Relaxed structures from a DFT study of a free-standing (112) film of 8 cation layers cut from tetragonal (P42/nmc) Hf0.5Zr0.5O2; indexed on a 3.6 × 3.6 × 5.2 Å cell, Hf and Zr in alternate planes, with 3 H2O taken up on each face per 37 Å² cell

They can include metastable forms, forms that only their symmetry keeps from distorting, and reference structures, such as a clean host or a free molecule. Many lattices were held, and may come from another functional. Learned potentials proposed many of the starting structures, and made any amorphous part.

A film (12 H, 8 Hf, 38 O and 8 Zr atoms), relaxed in r2SCAN+rVV10:
66
Lattice="5.0625 0 0 0 7.2434 0 0 0 32.1" pbc="T T F"
H 4.395 6.798 7.011
O 0.087 6.184 7.1
H 2.587 1.232 7.232
H 0.884 6.734 7.192
H 1.098 4.267 7.44
O 2.716 0.376 7.659
O 1.566 3.647 8.014
H 0.605 2.041 8.634
H 4.412 5.72 8.587
O 0.644 1.421 9.383
O 3.798 5.631 9.36
Zr 2.432 0.33 9.688
Hf 2.4 4.109 9.769
O 3.292 2.283 9.916
O 1.325 5.887 9.978
O 1.023 3.681 11.202
O 3.709 0.139 11.321
Hf 4.821 2.096 11.296
Zr 5.032 5.782 11.512
O 3.616 4.251 11.605
O 1.18 0.613 11.693
O 3.844 2.038 13.089
O 1.259 5.622 13.094
Hf 2.498 0.454 13.282
Zr 2.561 4.017 13.388
O 3.796 6.057 13.511
O 1.4 2.368 13.617
O 3.885 3.907 14.926
O 1.307 0.214 14.956
Hf 0.001 5.886 15.108
Zr 0.057 2.254 15.151
O 3.84 0.647 15.319
O 1.337 4.312 15.332
O 1.307 2.131 16.787
O 3.87 5.708 16.773
Zr 2.589 0.523 16.955
Hf 2.533 4.136 16.996
O 3.837 2.562 17.15
O 1.357 6.113 17.179
O 3.933 0.408 18.487
O 1.266 3.963 18.594
Zr 0.031 6.002 18.717
Hf 5.03 2.323 18.822
O 1.315 0.739 19.015
O 3.791 4.398 19.011
O 3.712 2.162 20.413
O 1.084 5.769 20.5
Zr 2.501 4.239 20.592
Hf 2.289 0.681 20.809
O 1.179 2.638 20.783
O 3.552 6.338 20.904
O 3.857 4.132 22.125
O 0.761 0.493 22.189
Hf 4.93 5.912 22.336
Zr 4.963 2.446 22.417
O 3.176 1.353 22.723
O 1.267 4.388 22.742
H 3.136 0.733 23.472
H 1.881 4.298 23.515
O 4.097 6.368 24.092
O 0.187 2.398 24.444
H 3.629 5.747 24.664
H 0.057 1.542 24.871
H 3.415 3.282 24.91
O 2.618 3.832 25.001
H 1.863 3.218 25.089

A film (12 H, 8 Hf, 38 O and 8 Zr atoms), relaxed in r2SCAN+rVV10:
66
Lattice="5.0625 0 0 0 7.2434 0 0 0 32.3" pbc="T T F"
H 4.412 6.791 7.012
O 0.104 6.177 7.101
H 2.608 1.227 7.229
H 0.902 6.727 7.19
H 1.117 4.256 7.438
O 2.737 0.37 7.655
O 1.586 3.638 8.011
H 0.623 2.029 8.634
H 4.431 5.712 8.586
O 0.66 1.406 9.38
O 3.817 5.623 9.359
Zr 2.453 0.321 9.683
Hf 2.416 4.102 9.767
O 3.307 2.275 9.92
O 1.344 5.883 9.977
O 1.023 3.676 11.184
O 3.729 0.129 11.32
Hf 4.84 2.085 11.294
Zr 5.053 5.768 11.513
O 3.623 4.25 11.609
O 1.2 0.604 11.694
O 3.873 2.029 13.093
O 1.278 5.608 13.095
Hf 2.524 0.452 13.273
Zr 2.6 4.017 13.407
O 3.82 6.056 13.519
O 1.431 2.368 13.615
O 3.942 3.904 14.925
O 1.352 0.208 14.955
Hf 0.037 5.882 15.108
Zr 0.102 2.252 15.157
O 3.894 0.641 15.338
O 1.388 4.316 15.341
O 1.351 2.131 16.786
O 3.902 5.702 16.776
Zr 2.625 0.523 16.953
Hf 2.551 4.131 17.029
O 3.866 2.559 17.17
O 1.388 6.117 17.184
O 3.903 0.393 18.541
O 1.244 3.965 18.591
Zr 0.046 5.997 18.701
Hf 5.027 2.323 18.856
O 1.293 0.737 19.029
O 3.762 4.427 19.028
O 3.703 2.185 20.435
O 1.025 5.752 20.507
Zr 2.495 4.259 20.637
Hf 2.287 0.707 20.81
O 1.163 2.652 20.792
O 3.476 6.331 20.992
O 0.769 0.509 22.184
O 3.849 4.142 22.176
Hf 4.92 5.938 22.353
Zr 4.982 2.475 22.453
O 3.203 1.347 22.745
O 1.284 4.402 22.688
H 2.772 1.152 23.583
H 1.74 4.453 23.563
O 4.504 6.154 24.299
O 0.447 2.381 24.408
H 3.818 5.667 24.775
H 0.221 1.583 24.899
H 1.415 3.784 25.288
O 1.836 4.668 25.273
H 1.074 5.274 25.259
